First-principles data

According to r2SCAN+rVV10, Mg2Ba2As2O [No. 194] has an electron density of states mass of 0.96 m_e, an effective density of conduction states at 300 K of 2.4e+19 per cm³, a distance to the next conduction band of 0.08 eV, a hole mass of 0.90 m_e, a hole density of states mass of 1.5 m_e and an effective density of valence states at 300 K of 4.4e+19 per cm³.

According to r²SCAN, U2K5O4F9 [No. 15] has a mean Bader basin volume (K) of 19.5 Å³, a mean Bader basin volume (U) of 14.0 Å³, a mean Bader basin volume (O) of 17.7 Å³ and a mean Bader basin volume (F) of 15.7 Å³.

According to r²SCAN, Ga2Y3 [No. 127] has a nearest neighbours (Ga–Ga) of 2.58 Å and a nearest neighbours (Y–Ga) of 3.07 Å.

According to r²SCAN, TiSc4Sb5 [No. 139] has a states at Fermi level with spin-orbit coupling of 0.39 per eV per atom.

At the r2SCAN+U level, CoLi2Br4 [No. 10] shows an electron density of states mass of 16 m_e, an effective density of conduction states at 300 K of 1.6e+21 per cm³, a distance to the next conduction band of its spin of 0.44 eV, a hole mass of 1.5 m_e, a hole density of states mass of 4.7 m_e and an effective density of valence states at 300 K of 2.6e+20 per cm³.

According to r2SCAN+rVV10, C12H9Br2IN2Zn [No. 2] has a nearest neighbours (H–C) of 1.08 Å, a nearest neighbours (N–C) of 1.29 Å, a nearest neighbours (C–C) of 1.38 Å, a nearest neighbours (N–Zn) of 2.05 Å, a nearest neighbours (C–I) of 2.10 Å and a nearest neighbours (Zn–Br) of 2.34 Å.

At the r²SCAN level, GaIr4La2Ge3 [No. 115] shows an electrons per atom (filled shells, Ga 4s) of 1.2, a band centre from the Fermi level (filled shells, Ga 4s) of -6.92 eV, an electrons per atom (filled shells, Ga 4p) of 2.0, a band centre from the Fermi level (filled shells, Ga 4p) of -3.82 eV, an electrons per atom (filled shells, Ge 4s) of 1.3 and a band centre from the Fermi level (filled shells, Ge 4s) of -9.46 eV.

At the r2SCAN+U level, SrCr3B4O12 [No. 155] shows a mean Bader charge (Sr) of 1.66 e, a mean Bader charge (Cr) of 2.02 e, a mean Bader charge (B) of 2.42 e and a mean Bader charge (O) of -1.45 e.

At the r2SCAN+U level, V2YCaO6 [No. 7] shows a bulk modulus of 190 GPa.

At the r²SCAN level, La2NiAu [Pmc21] shows a shear modulus of 13.9 GPa, a Young's modulus of 39.1 GPa, a Poisson ratio of 0.40, a density of 8.74 g/cm³, a hydrostatic bulk modulus of 67.0 GPa and a universal anisotropy index of 0.29.

At the r²SCAN level, Al2Au2AgCu2 [No. 12] shows a volume of 14.9 Å³/atom.

According to r²SCAN, Ag3YLa2 [No. 123] has an energy of formation of -0.28 eV/atom.